Computed values

Crystal	Case	Method	Remark	Ti 2p3/2 binding energy shift relative to the substrate peak [eV]
bare TiN(100)	surface Ti atom (bonded to 5 N and H; 0.1 Å below the adsorbate-free surface's top heavy atom) beside intact adsorbed SiHMe3, coverage 0.86 per nm²	PBEsol ΔSCF on r2SCAN+rVV10 geometries	its lab check passed, but had no case like this	0.03